DFT results

Formula & Symmetry & Case & Method & e²qQ/h for ⁶⁹Ga [MHz] & Integrated spin magnetization in the atom's Voronoi volume [electrons] \\
\hline
wurtzite GaN & P63mc & Sn on Ga's site next to interstitial F, charge +1, spin 1/2, about C1 symmetry, nucleus: Ga with 4 N at 1.89 to 1.95 Å, 1.89 Å from the atom with the most spin & r²SCAN on HSE06 geometries & 18.3 & -0.005 \\
β-Ga2O3 & C2/m & Be on Ga's site next to Li on Ga's site, charge 0, spin 1/2, on the Ga site with 4 O at a mean 1.84 Å and the Ga site with 4 O at a mean 1.84 Å, about C1 symmetry, nucleus: Ga with 4 O at 1.82 to 1.86 Å, 3.14 Å from the atom with the most spin & PBEsol on HSE06 geometries & 18.3 & -0.002 \\